tetragonal Ta<sub>2</sub>WReS<sub>2</sub> [P4mm]
functional: r²SCAN+rVV10
formation enthalpy: -0.47 eV atom⁻¹